SevenNet-0 (machine-learned potential) gives the (11-20) surface of MgSnSb2 (R3m) (9.3 Å film) a surface energy of 0.32 J/m2.